Calculated properties

HSE06 hybrid DFT run on Li1 Y3 in P6₃/mmc, No. 194 (remark: doubtful: the cell and its end members may not have kept one structure) finished: enthalpy of mixing ΔH_mix with respect to pure P63/mmc lithium and P63/mmc yttrium = 203.0 meV/atom